Task: estimate the HSE06 result for ZnMnS₂ (Pna2₁, orthorhombic).
Answer: phonon mean free path at 50% cumulative lattice thermal conductivity at 300 K (BTE, HSE06) 248.9 nm and 4ph share of the total scattering rate of heat-carrying phonons at 300 K (HSE06 phonon BTE) 21.6 %

Q: What does HSE06 give for VO (Cmcm)?
A: The phonon mean free path at 50% cumulative lattice thermal conductivity at 300 K (BTE, HSE06) is 48.7 nm and the 4ph share of the total scattering rate of heat-carrying phonons at 300 K (HSE06 phonon BTE) is 4.0 %.

Q: What does HSE06 give for GdCuO₂ (I4₁/amd, tetragonal)?
A: The phonon mean free path at 50% cumulative lattice thermal conductivity at 300 K (BTE, HSE06) is 77.0 nm and the 4ph share of the total scattering rate of heat-carrying phonons at 300 K (HSE06 phonon BTE) is 8.9 %.

Q: What does HSE06 give for FeO (C2/c, monoclinic)?
A: The phonon mean free path at 50% cumulative lattice thermal conductivity at 300 K (BTE, HSE06) is 15.6 nm and the 4ph share of the total scattering rate of heat-carrying phonons at 300 K (HSE06 phonon BTE) is 8.1 %.

Q: What does HSE06 give for MnRh₂O₄ (P2/m, monoclinic)?
A: The phonon mean free path at 50% cumulative lattice thermal conductivity at 300 K (BTE, HSE06) is 10.4 nm and the 4ph share of the total scattering rate of heat-carrying phonons at 300 K (HSE06 phonon BTE) is 16.9 %.

Task: estimate the HSE06 result for FeSn₂SbO₈ (P2, monoclinic).
Answer: phonon mean free path at 50% cumulative lattice thermal conductivity at 300 K (BTE, HSE06) 95.4 nm and 4ph share of the total scattering rate of heat-carrying phonons at 300 K (HSE06 phonon BTE) 2.4 %

Q: What does HSE06 give for CuMg₅O₆ (C2/m, monoclinic)?
A: The phonon mean free path at 50% cumulative lattice thermal conductivity at 300 K (BTE, HSE06) is 51.7 nm and the 4ph share of the total scattering rate of heat-carrying phonons at 300 K (HSE06 phonon BTE) is 7.2 %.

Q: What does HSE06 give for MgSnVO₃F₃ (P2₁/c, monoclinic)?
A: The phonon mean free path at 50% cumulative lattice thermal conductivity at 300 K (BTE, HSE06) is 32.7 nm and the 4ph share of the total scattering rate of heat-carrying phonons at 300 K (HSE06 phonon BTE) is 4.0 %.

Task: estimate the HSE06 result for LaTa3O9 (Pnma).
Answer: phonon mean free path at 50% cumulative lattice thermal conductivity at 300 K (BTE, HSE06) 10.7 nm and 4ph share of the total scattering rate of heat-carrying phonons at 300 K (HSE06 phonon BTE) 7.0 %

Q: What does HSE06 give for GaCrF₆ (Imma, orthorhombic)?
A: The phonon mean free path at 50% cumulative lattice thermal conductivity at 300 K (BTE, HSE06) is 53.2 nm and the 4ph share of the total scattering rate of heat-carrying phonons at 300 K (HSE06 phonon BTE) is 7.1 %.

Task: estimate the HSE06 result for LaSeS (P21/c).
Answer: phonon mean free path at 50% cumulative lattice thermal conductivity at 300 K (BTE, HSE06) 16.5 nm and 4ph share of the total scattering rate of heat-carrying phonons at 300 K (HSE06 phonon BTE) 5.2 %

Task: estimate the HSE06 result for Bi₂CuFeO₆ (R3, rhombohedral).
Answer: phonon mean free path at 50% cumulative lattice thermal conductivity at 300 K (BTE, HSE06) 37.1 nm and 4ph share of the total scattering rate of heat-carrying phonons at 300 K (HSE06 phonon BTE) 10.4 %

Task: estimate the HSE06 result for LaCu₂O₄ (C2/c, monoclinic).
Answer: phonon mean free path at 50% cumulative lattice thermal conductivity at 300 K (BTE, HSE06) 72.0 nm and 4ph share of the total scattering rate of heat-carrying phonons at 300 K (HSE06 phonon BTE) 2.6 %

Task: estimate the HSE06 result for SnWMo₂O₈ (P-1, triclinic).
Answer: phonon mean free path at 50% cumulative lattice thermal conductivity at 300 K (BTE, HSE06) 87.0 nm and 4ph share of the total scattering rate of heat-carrying phonons at 300 K (HSE06 phonon BTE) 2.1 %